Mo (molybdenum), (110) surface, 6.7 Å thick by optB86b-vdW (remark: doubtful: it includes the strain energy of another functional's geometry) → surface energy σ 3.3 J/m²; vs expt.: Mo (Im-3m): mean surface energy 1.96 J/m² (at melting point)
AlN (aluminium nitride), (10-10) surface, 8.1 Å thick by PBEsol → surface energy σ 2.3 J/m²
HgZn5Te6 in Cm, (010) surface, 6.5 Å thick by PBEsol → surface energy σ 0.3 J/m²
SiC2 (silicon dicarbide) in P-3m1, (11-20) surface, 8.7 Å thick by rev-vdW-DF2 (remark: doubtful: it includes the strain energy of another functional's geometry) → surface energy σ 2.0 J/m²
CaBe2Ge2-type LaIr2Si2, (100) surface, 6.3 Å thick by PBEsol → surface energy σ 1.7 J/m²
NiAl5 in P2/m, (001) surface, 19.4 Å film by PBEsol (remark: doubtful: the cells may differ in a second way, such as a distortion that only some of them made, so their differences needn't come from the stated change) → surface energy σ 0.9 J/m²
GaPO4 (gallium orthophosphate) in I-4, (100) surface, 9.9 Å thick by SevenNet-0+D3(BJ) (machine-learned potential) → surface energy σ 0.9 J/m²
Al6SbP2As3 in P31m, (10-10) surface, 18.1 Å thick by PW91 (remark: doubtful: it includes the strain energy of another functional's geometry) → surface energy σ 0.7 J/m²
CoPt2Al2 in Imm2, (010) surface, 7.4 Å film by PBE → surface energy σ 1.7 J/m²
GaAl2N2As in I-4m2, (100) surface, 8.4 Å film by r2SCAN (remark: doubtful: it includes the strain energy of another functional's geometry) → surface energy σ 0.9 J/m²
Al2NP in R3m, (11-20) surface, 6.9 Å thick by PBEsol → surface energy σ 0.6 J/m²
MoMn in Cmmm, (100) surface, 10.9 Å film by PBEsol (remark: doubtful: it includes the strain energy of another functional's geometry) → surface energy σ 3.0 J/m²
YTi2Ga4 in I4/mmm, (101) surface, 12.5 Å thick by PET-OMAD-S (machine-learned potential) → surface energy σ 1.4 J/m²
CoNiSi2 in Pmn21, (010) surface, 5.2 Å film by PET-OMat-S (machine-learned potential) → surface energy σ 2.3 J/m²
HfTa4C5 (tetratantalum hafnium pentacarbide) in C2/m, (100) surface, 18.2 Å thick by PET-OMAD-S (machine-learned potential) → surface energy σ 3.9 J/m²
FePd (iron palladium) in R-3m, (11-20) surface, 8.1 Å thick by PBE → surface energy σ 1.6 J/m²
Pt2GeSi in Pmma, (100) surface, 4.9 Å thick by rev-vdW-DF2 (remark: doubtful: it includes the strain energy of another functional's geometry) → surface energy σ 0.9 J/m²
Ga2NAs in P3m1, (11-20) surface, 5.4 Å thick by PBE → surface energy σ 0.3 J/m²
Cs2SiF6 (caesium hexafluorosilicate) in Fm-3m, (110) surface, 12.5 Å thick by PBEsol → surface energy σ 0.2 J/m²
GeSiO4 in P21/c, (001) surface, 4.7 Å thick by PBEsol → surface energy σ 1.1 J/m²
ZnCd2Hg3S3Te3 in Cm, (010) surface, 6.5 Å thick by r2SCAN → surface energy σ 0.3 J/m²
NiSb2 in Pnnm, (010) surface, 6.4 Å film by r2SCAN (remark: doubtful: it includes the strain energy of another functional's geometry) → surface energy σ 0.9 J/m²
LaRu2Si2 in I4/mmm, (100) surface, 4.2 Å thick by BLYP (remark: doubtful: it includes the strain energy of another functional's geometry) → surface energy σ 1.4 J/m²
Pt (platinum), (111) surface, 20.6 Å thick by PBE+rVV10L (remark: doubtful: it includes the strain energy of another functional's geometry) → surface energy σ 2.0 J/m²; vs expt.: Pt (Fm-3m): mean surface energy 2.28 J/m² (polycrystal)
AuGaSeTe in R3m, (11-20) surface, 4.3 Å thick by PET-OMAD-S (machine-learned potential) → surface energy σ 0.1 J/m²
BeGeAs2 in P3m1, (11-20) surface, 3.8 Å film by PBEsol → surface energy σ 0.6 J/m²
TiZrN2 in P4/mmm, (110) surface, 6.6 Å thick by optB88-vdW (remark: doubtful: it includes the strain energy of another functional's geometry) → surface energy σ 1.6 J/m²
HfO2 in Pca21, (100) surface, 7.8 Å film by optB86b-vdW (remark: doubtful: it includes the strain energy of another functional's geometry) → surface energy σ 1.7 J/m²
CsReN2F2 in C2/c, (001) surface, 6.1 Å thick by PET-MAD-S 1.6 (machine-learned potential) → surface energy σ 0.1 J/m²
TiMo in Cmmm, (100) surface, 11.1 Å thick by LDA → surface energy σ 3.0 J/m²
C49-titanium disilicide, (001) surface, 3.6 Å thick by PET-OMAD-S (machine-learned potential) → surface energy σ 1.9 J/m²
hcp Pb in P63/mmc, (0001) surface, 11.7 Å film by LDA → surface energy σ 0.4 J/m²; vs expt.: Pb (fcc, Fm-3m): mean surface energy 0.61 J/m² (value for 0 K)